titanium(IV) nitride (Ti3N4) in P-3m1
functional: r2SCAN
heat of formation: -1.5 eV atom⁻¹

dehydrated dioptase (copper metasilicate)
functional: r2SCAN
heat of formation: -2.1 eV atom⁻¹

CsTeO2F in P21/c
functional: r2SCAN+rVV10
heat of formation: -1.9 eV atom⁻¹

RuTiCl7 in Pnn2
functional: r2SCAN
heat of formation: -1.3 eV atom⁻¹

NiCo3Hf2 in R-3m
functional: r2SCAN
heat of formation: -0.3 eV atom⁻¹

Ba4SrO(O2)4 in I4/mmm
functional: r2SCAN
heat of formation: -2.2 eV atom⁻¹

Ba3BeV4P8O32 in P1
functional: r2SCAN+U
heat of formation: -2.7 eV atom⁻¹

Ga2Zn2S5 in C2
functional: r2SCAN+rVV10
heat of formation: -0.9 eV atom⁻¹

CsK2SiF7 in P4/mbm
functional: r2SCAN+rVV10
heat of formation: -3.4 eV atom⁻¹

Mn31ReN32 in Pm-3m
functional: r2SCAN
heat of formation: -0.6 eV atom⁻¹

CaPm31N31S in P-1
functional: r2SCAN
heat of formation: -1.7 eV atom⁻¹

PbAu8O24Se7 in P1
functional: optB86b-vdW
heat of formation: -0.5 eV atom⁻¹